| Crystal | Space group | System | Theory | Remark | top zone-centre optical mode [cm^-1] |
|---|---|---|---|---|---|
| ordered Ga$_{0.25}$Al$_{0.75}$N | Cm, #8 | - | DFT (PBEsol) | without LO-TO splitting | 711 |
| TaNbSb2 | Imm2 | - | DFT (PBEsol) | without LO-TO splitting | 238 |
| In$_3$N$_4$Tl | P3m1, #156 | - | GFN1-xTB (tight binding) | without LO-TO splitting | 455 |
| Na$_2$S$_4$SiSr | I$\bar{4}$2m, #121 | - | PET-MAD-S 1.6 (machine-learned potential) | without LO-TO splitting | 499 |
| KMgSb | P4/nmm | -1% biaxial strain in the (001) plane | PET-OMat-S (machine-learned potential) | without LO-TO splitting | 261 |
| LaLuAl2O6 | P4/mmm | - | SevenNet-l3i5 (machine-learned potential) | without LO-TO splitting | 767 |
| ordered PdGe$_{0.5}$Si$_{0.5}$ | Pmn2$_1$, #31 | - | PET-OMat-S (machine-learned potential) | without LO-TO splitting | 348 |
| Ge$_2$Si$_2$Ti$_3$Zr | Pm, #6 | - | PET-OMAD-S (machine-learned potential) | without LO-TO splitting | 432 |
| LiPbSi | P63/mmc | on the lattice of LiPbGe | DFT-LDA | without LO-TO splitting | 299 |
| Ba$_2$CrNiO$_6$ | P4/mmm, #123 | - | CHGNet 0.3.0 (machine-learned potential) | doubtful: it relaxed to a cell whose proportions differ from the given one's by over 8%; without LO-TO splitting | 540 |
| ordered W$_{0.8}$Mo$_{0.2}$N | P$\bar{6}$m2, #187 | - | MACE-MPA-0 (machine-learned potential) | without LO-TO splitting | 582 |
| ordered Mg$_{0.8}$Cd$_{0.2}$O | Immm, #71 | under 4 GPa | DFT (PBEsol) | without LO-TO splitting | 624 |
| Cu$_2$LiO$_4$Sc | P4/mmm, #123 | - | SevenNet-l3i5 (machine-learned potential) | without LO-TO splitting | 673 |
| GaN$_3$Sc$_2$ | I4/mmm, #139 | uniaxial strain ε = -3.6% along [001] | DFT (PBE) | without LO-TO splitting | 700 |
| RhPt | R-3m | +1.6% biaxial strain in the (0001) plane, other dimensions held | DFT (PBEsol) | without LO-TO splitting | 219 |
| Co$_3$FeMnPt$_3$ | P4mm, #99 | - | PET-OMat-S (machine-learned potential) | without LO-TO splitting | 252 |